Computed values

bare alpha-Al2O3 (0001), surface O atom (bonded to H and 3 Al; donating an H bond to O; 0.1 Å below the adsorbate-free surface's top heavy atom) beside reacted CF3COOH (split into C2F3O2 (on Al) and H (on O)), adsorbed at an areal density of 0.73/nm² by PBEsol ΔSCF on r²SCAN+rVV10 geometries (remark: its lab check passed, but had no case like this; other products may be lower) => O 1s XPS peak position on a binding-energy scale zeroed at the adsorbate-free surface's vacuum level and calibrated with one measured line 537.59 eV, E_B(O 1s) − E_B(substrate O 1s) 2.13 eV
α-cristobalite SiO2(101) with 4.9 single silanols per nm², surface O atom (bonded to Si; accepting an H bond from N, accepting an H bond from O; 0.4 Å below the adsorbate-free surface's top heavy atom) beside reacted Sn(iPr)(NMe2)3 (turned into C9H27N3Sn (with H2 from the slab, on O)), coverage 0.61 per nm² by PBEsol ΔSCF on r²SCAN+rVV10 geometries (remark: its lab check passed, but had no case like this; other products may be lower) => O 1s XPS peak position on a binding-energy scale zeroed at the adsorbate-free surface's vacuum level and calibrated with one measured line 535.37 eV, E_B(O 1s) − E_B(substrate O 1s) -2.57 eV